Simulation summary

compound & functional & remark & result \\
\hline
gas-phase reaction Mo(CH2CHCH2)Cp(CO)2 → MoCp(CO)2 + CH2CHCH2 & ωB97M-V//PBE0-D3(BJ) & not checked against measurements; a ground state's spin is unsure & reaction enthalpy at 298 K 331.7 kJ/mol \\
CH$_{3}$N(CH$_{3}$)CHO(ads) → CH$_{3}$N(CH)CH$_{3}$(ads) + O(ads) on the Cu(111) surface & rev-vdW-DF2 & this method missed its lab check & activation barrier from the adsorbed reactant 1.74 eV; energy of the transition state relative to the gas-phase reactant 1.10 eV \\